1. NbSi3C4 [No. 160], (11-20) face, d_slab = 7.8 Å: DFT-r2SCAN density of states N(E) averaged over approximately EF ± 0.2 eV 0.171 states/eV per atom